Formula  Symmetry  Case  Method  Remark  Result
ordered CaMnSn0.75Ge0.25  I4mm  -  MACE-MPA-0 (machine-learned potential)  not the ground state  bulk modulus K 40 GPa
TiRuSi  Pnma  -  DFT-LDA  -  electronic DOS in a window of about ±0.4 eV centered on the Fermi energy 0.607 states/eV per atom
Cs2SCl6  Fm-3m  -  vdW-DF-C09  -  lowest zone-centre optic mode frequency (negative when imaginary) 65.14 cm⁻¹
TiBa3S4O  R3m  -  r2SCAN meta-GGA  -  calculated bandgap energy 2.50 eV
IrNaK2H6  Fm-3m  -  GW (G0W0 from HSE06)  -  calculated bandgap energy 4.94 eV
PdNbHf  P4/nmm  -  r2SCAN meta-GGA  doubtful  direction-averaged Drude plasma frequency 4.277 eV; Drude plasma frequency for light polarized in the basal plane 4.363 eV
CdAg2SiSeTe3  Cm  -1.2% (100) biaxial strain  HSE06 hybrid DFT  -  cell volume per atom 29.8 Å3/atom
ordered In0.5Al0.5S  C2/c  with the lattice vectors of InAlSe2  HSE06 hybrid DFT  -  calculated bandgap energy 1.26 eV
Ruddlesden–Popper Ti2Sr3O7  I4/mmm  +1.6% (001) biaxial strain  r2SCAN meta-GGA  -  out-of-plane strain ε⊥ for the (001) orientation -1.036 %
MnTi3Ba2As4O2  Fmmm  -  PET-OMat-S (machine-learned potential)  -  bulk modulus K 61 GPa
ordered Ta5Mo0.5W0.5  C2/m  +0.75% (001) biaxial strain  r2SCAN meta-GGA  -  lattice parameter a 5.753 Å; b 9.293 Å; c lattice constant 8.450 Å; theoretical density 16.32 g/cc; average distance from each atom to its closest neighbor 2.793 Å; minimum first-shell coordination distance d_min of Mo 2.774 Å
NbTa2N3  P-62c  -  r²SCAN-L  -  calculated bandgap energy 0.00 eV